Simulation summary

formula	space group	case	functional	result
SnMgO2	P4mm	-	HSE06@PBE	calculated lowest direct band-gap energy E$_{dir}$ 2.793 eV
Ba$_{2}$ZrTiO$_{6}$	P4/mmm	(110) biaxial strain, ε = -1.5%	GGA-PBE	lattice strain perpendicular to the (110) planes 0.986 %